First-principles data

| compound | symmetry | case | theory | remark | result |
|---|---|---|---|---|---|
| A15 V3Ge | Pm-3n | Sn substituting for V, 1 in 24 | rev-vdW-DF2 | - | electronic density of states near the Fermi level (within about 0.4 eV) 1.002 states/eV per atom |
| Ni2Si (dinickel silicide) | Pmmn, No. 59 | - | AM05 | - | electronic density of states near the Fermi level (within about 0.4 eV) 0.449 states/eV per atom |
| Ba5Ca | P4/mmm, No. 123 | neutral Ca_i defect, periodic cell with 24 atoms | DFT (PBEsol) | - | electronic density of states near the Fermi level (within about 0.4 eV) 1.478 states/eV per atom |
| Y8P3Te4Se | R-3m, No. 166 | Lu_Y defect (next to 3 P and 3 Te), sublattice concentration 1/16 | DFT-LDA | - | electronic density of states near the Fermi level (within about 0.4 eV) 0.382 states/eV per atom |
| A15 Mo3Ge | Pm-3n | W substituting for Mo, 4.17% W | r2SCAN meta-GGA | - | electronic density of states near the Fermi level (within about 0.4 eV) 0.481 states/eV per atom |
| CaF2-type cobalt disilicide | - | Ge_Co defect, sublattice concentration 1/8 | HSE03 | - | electronic density of states near the Fermi level (within about 0.4 eV) 0.171 states/eV per atom |
| Cu7In6 | R-3m, No. 166 | - | BEEF-vdW | - | electronic density of states near the Fermi level (within about 0.4 eV) 0.335 states/eV per atom |
| W5Si3 (pentatungsten trisilicide) | C2/c, No. 15 | Cd_W defect (6-fold site), sublattice concentration 1/20 | r²SCAN+SOC | - | electronic density of states near the Fermi level (within about 0.4 eV) 0.535 states/eV per atom |
| PdNi2Ge2 | P1, No. 1 | Au_Pd defect (12-fold site), sublattice concentration 1/6 | DFT (PBEsol) | - | electronic density of states near the Fermi level (within about 0.4 eV) 0.432 states/eV per atom |
| MgGa6Al | P4/mmm, No. 123 | neutral V_Mg defect, periodic cell with 32 atoms | HISS | - | electronic density of states near the Fermi level (within about 0.4 eV) 0.311 states/eV per atom |
| ZrTa2Pt2Se10 | P-3m1, No. 164 | - | rVV10 | - | electronic density of states near the Fermi level (within about 0.4 eV) 0.335 states/eV per atom |
| LaCo3CuC | P6/mmm, No. 191 | Ge_C defect, sublattice concentration 1/6 | SCAN+rVV10 | - | electronic density of states near the Fermi level (within about 0.4 eV) 0.736 states/eV per atom |
| ZrMn2Pd9 | P4/mmm, No. 123 | - | DFT (PBEsol) | - | electronic density of states near the Fermi level (within about 0.4 eV) 0.742 states/eV per atom; spin polarization near the Fermi level 12.07 %; maximum site-projected spin moment 3.875 Bohr magnetons |
| PdPtSb2 | P-3m1, No. 164 | Sn_Sb defect, sublattice concentration 1/18 | r²SCAN+SOC | - | electronic density of states near the Fermi level (within about 0.4 eV) 0.479 states/eV per atom |
| VPt4Pd2 | C2/m, No. 12 | - | r2SCAN meta-GGA | - | electronic density of states near the Fermi level (within about 0.4 eV) 0.962 states/eV per atom |
| Sc2Rh5ZnB2 | P4/mbm, No. 127 | - | DFT (PBEsol) | - | electronic density of states near the Fermi level (within about 0.4 eV) 0.368 states/eV per atom |
| ScPd14Zn | P4/mmm | Au substituting for Pd (site 2 of 5), 7.14% Au | TM | - | electronic density of states near the Fermi level (within about 0.4 eV) 0.981 states/eV per atom |
| CoAuSn2 | P-3m1, No. 164 | - | r2SCAN meta-GGA | - | electronic density of states near the Fermi level (within about 0.4 eV) 0.546 states/eV per atom |
| Pt3Pd5 | R-3m, No. 166 | - | MS0 | - | electronic density of states near the Fermi level (within about 0.4 eV) 1.558 states/eV per atom |
| Hf2WPt | Cmmm | - | HSE06 hybrid DFT | - | electronic density of states near the Fermi level (within about 0.4 eV) 0.518 states/eV per atom |
| ZrCo3Si2 | P6/mmm, No. 191 | Sn_Si defect, sublattice concentration 1/12 | DFT (PBEsol) | - | electronic density of states near the Fermi level (within about 0.4 eV) 0.700 states/eV per atom |
| Y4Pd3Cu | Pmm2, No. 25 | neutral Pd_i defect, periodic cell with 32 atoms | HSE06 hybrid DFT | - | electronic density of states near the Fermi level (within about 0.4 eV) 0.550 states/eV per atom |
| VPdTe4 | - | Fe_V defect in a sheet, sublattice concentration 1/6 | r2SCAN meta-GGA | - | electronic density of states near the Fermi level (within about 0.4 eV) 0.458 states/eV per atom; spin polarization near the Fermi level 12.78 %; maximum site-projected spin moment 2.307 Bohr magnetons |
| TiNi9Si2 | P4/mmm, No. 123 | neutral V_Ni defect (site 2 of 4), periodic cell with 48 atoms | SG4 | - | electronic density of states near the Fermi level (within about 0.4 eV) 0.606 states/eV per atom |
| MgMnIn4Se8 | R3m, No. 160 | - | r2SCAN meta-GGA | - | electronic density of states near the Fermi level (within about 0.4 eV) 0.098 states/eV per atom; spin polarization near the Fermi level 89.91 %; maximum site-projected spin moment 4.351 Bohr magnetons |
| Sc2Ir2O7 | Fd-3m | neutral O vacancy (next to 4 Sc), 44-atom cell | r2SCAN meta-GGA | - | electronic density of states near the Fermi level (within about 0.4 eV) 0.538 states/eV per atom |
| GeSbTe3 | - | sheet | HLE17 | doubtful: the run may have ended in a false, metastable or unconverged electronic or spin state | electronic density of states near the Fermi level (within about 0.4 eV) 0.639 states/eV per atom |
| Ag4GeSb3Te8 | R-3m | neutral Ge-on-Te antisite (next to 3 Ag and 3 Sb), 32-atom cell | DFT (PBEsol) | - | electronic density of states near the Fermi level (within about 0.4 eV) 0.374 states/eV per atom |
| Ti6PtGe2 | P-62m | - | BEEF-vdW | - | electronic density of states near the Fermi level (within about 0.4 eV) 1.040 states/eV per atom |
| Hf3GeCN | P-3m1, No. 164 | Si_Ge defect, sublattice concentration 1/6 | r²SCAN+D3(BJ) | - | electronic density of states near the Fermi level (within about 0.4 eV) 0.284 states/eV per atom |
| Co2PdAl3 | P4/mmm | - | rVV10 | - | electronic density of states near the Fermi level (within about 0.4 eV) 0.460 states/eV per atom |
| Zr5TaZn4 | P4/mmm, No. 123 | neutral V_Zn defect (next to 1 Ta, 5 Zn and 8 Zr), periodic cell with 40 atoms | DFT (PBEsol) | - | electronic density of states near the Fermi level (within about 0.4 eV) 0.835 states/eV per atom |